Task: estimate the OFR2 result for CuAgAl<sub>2</sub>S<sub>2</sub>Te<sub>2</sub> [P1, triclinic] (P1 order with 58% unlike pairs) (remark: doubtful: it includes the strain energy of another functional's geometry).
Answer: E − E(P1 order, 67% unlike pairs) 16.92 meV per atom